First-principles data

At the LDA level, intermetallic BaMgZnGa<sub>2</sub> [I-4m2, #119] (uniaxial [110] strain of +2%) shows a density of states N(E) averaged over approximately E<sub>F</sub> ± 0.2 eV of 0.466 states/eV per atom.
At the mBEEF level, intermetallic TaNiAl<sub>2</sub> [P4/mmm, #123] shows a density of states N(E) averaged over approximately E<sub>F</sub> ± 0.2 eV of 0.428 states/eV per atom and a mean Fermi velocity ⟨v<sub>F</sub>⟩ of 4.426 10⁵ m/s.
According to vdW-DF2, intermetallic MoPt<sub>4</sub> [I4/m, #87] has a density of states N(E) averaged over approximately E<sub>F</sub> ± 0.2 eV of 1.079 states/eV per atom.
According to HSE, SnGe3 [P3m1] (-1% uniaxial strain along [11-20]) has a density of states N(E) averaged over approximately E<sub>F</sub> ± 0.2 eV of 0.018 states/eV per atom.
According to r²SCAN, the copper hafnium arsenide Cu<sub>2</sub>HfAs<sub>2</sub> [P-3m1, #164] has a density of states N(E) averaged over approximately E<sub>F</sub> ± 0.2 eV of 0.120 states/eV per atom.
At the SG4 level, NiZrGeSi [Pmn2<sub>1</sub>, #31] shows a density of states N(E) averaged over approximately E<sub>F</sub> ± 0.2 eV of 0.277 states/eV per atom.
At the r2SCAN+rVV10 level, HfSeTe [P3m1] shows a density of states N(E) averaged over approximately E<sub>F</sub> ± 0.2 eV of 0.181 states/eV per atom.
According to GGA-PBEsol, intermetallic Ti<sub>3</sub>Mo [Cmmm, #65] has a density of states N(E) averaged over approximately E<sub>F</sub> ± 0.2 eV of 1.446 states/eV per atom.
According to GGA-PBEsol, B2 CuPd ((111) biaxial strain, ε = -1%) has a density of states N(E) averaged over approximately E<sub>F</sub> ± 0.2 eV of 0.965 states/eV per atom, a mean Fermi velocity ⟨v<sub>F</sub>⟩ of 3.163 10⁵ m/s, an E(ε) − E(0) of 2.973 meV atom⁻¹ and an average in-plane normal stress (+ tensile, − compressive) of -3.724 GPa.
At the HISS level, orthorhombic WP shows a density of states N(E) averaged over approximately E<sub>F</sub> ± 0.2 eV of 0.252 states/eV per atom.
According to HSE, Nb<sub>3</sub>ZrC<sub>2</sub>P<sub>2</sub> [P3m1, #156] has a density of states N(E) averaged over approximately E<sub>F</sub> ± 0.2 eV of 0.212 states/eV per atom.
According to GGA-PBEsol, intermetallic WAl<sub>3</sub> [Pm-3m, #221] (lattice fixed to that of TiAl<sub>3</sub>) has a density of states N(E) averaged over approximately E<sub>F</sub> ± 0.2 eV of 0.780 states/eV per atom and a mean Fermi velocity ⟨v<sub>F</sub>⟩ of 4.078 10⁵ m/s.
At the r²SCAN level, the silver tantalum selenide AgTaSe<sub>3</sub> [Cmcm, #63] shows a density of states N(E) averaged over approximately E<sub>F</sub> ± 0.2 eV of 0.040 states/eV per atom.
At the LDA level, the zirconium molybdenum sulfide ZrMoS<sub>4</sub> [Cm, #8] shows a density of states N(E) averaged over approximately E<sub>F</sub> ± 0.2 eV of 0.552 states/eV per atom.
According to r²SCAN, intermetallic MgZr [P4/nmm, #129] has a density of states N(E) averaged over approximately E<sub>F</sub> ± 0.2 eV of 0.580 states/eV per atom, a mean Fermi velocity ⟨v<sub>F</sub>⟩ of 4.503 10⁵ m/s, an unscreened plasma energy averaged over polarisation directions of 4.260 eV, a basal-plane Drude plasma energy ħω_p of 4.631 eV, an intraband plasma frequency ω<sub>p</sub> (E ∥ c) of 3.400 eV and a direction-averaged ρλ of 16.34 10⁻¹⁶ Ω m².
At the HSEsol level, Lu4SnC2Sb [P-6m2] shows a density of states N(E) averaged over approximately E<sub>F</sub> ± 0.2 eV of 0.226 states/eV per atom.
According to r2SCAN+rVV10, Hf2ZrN [Cmmm] (+1.2% uniaxial strain along [010]) has a density of states N(E) averaged over approximately E<sub>F</sub> ± 0.2 eV of 0.428 states/eV per atom, a mean Fermi velocity ⟨v<sub>F</sub>⟩ of 4.198 10⁵ m/s, an E(ε) − E(0) of 1.775 meV atom⁻¹ and a tension-positive uniaxial stress of 2.683 GPa.
According to r²SCAN, Pt<sub>2</sub>S<sub>2</sub>SeTe [P3m1, #156] has a density of states N(E) averaged over approximately E<sub>F</sub> ± 0.2 eV of 0.176 states/eV per atom.
At the HSE level, GaAl<sub>3</sub>N<sub>2</sub>As<sub>2</sub> [Cmm2, #35] shows a density of states N(E) averaged over approximately E<sub>F</sub> ± 0.2 eV of 0.092 states/eV per atom.
At the PBEsol+D3(BJ) level, the gallium selenide GaSe [P6<sub>3</sub>/mmc, #194] (optimized from the NiAs prototype) shows a density of states N(E) averaged over approximately E<sub>F</sub> ± 0.2 eV of 0.292 states/eV per atom and a mean Fermi velocity ⟨v<sub>F</sub>⟩ of 8.019 10⁵ m/s.
According to GGA-PBEsol, intermetallic Nb<sub>4</sub>TaMo<sub>3</sub> [P4/mmm, #123] has a density of states N(E) averaged over approximately E<sub>F</sub> ± 0.2 eV of 0.812 states/eV per atom, an arithmetic mean of the Voigt and Reuss shear moduli of 77.37 GPa, an aggregate Young's modulus Y (VRH) of 208.0 GPa, an elastic stiffness c11 of 375.1 GPa, an elastic stiffness c12 of 143.3 GPa and an elastic stiffness c13 of 148.6 GPa.
At the optB88-vdW level, IrCuAl4 [C2/m] shows a density of states N(E) averaged over approximately E<sub>F</sub> ± 0.2 eV of 0.270 states/eV per atom.
According to r2SCAN+D4+SOC, LaAu4 [I4/mmm] has a density of states N(E) averaged over approximately E<sub>F</sub> ± 0.2 eV of 0.347 states/eV per atom.
At the LDA level, the tungsten vanadium silicide WVSi<sub>2</sub> [P4mm, #99] shows a density of states N(E) averaged over approximately E<sub>F</sub> ± 0.2 eV of 0.514 states/eV per atom and a mean Fermi velocity ⟨v<sub>F</sub>⟩ of 3.471 10⁵ m/s.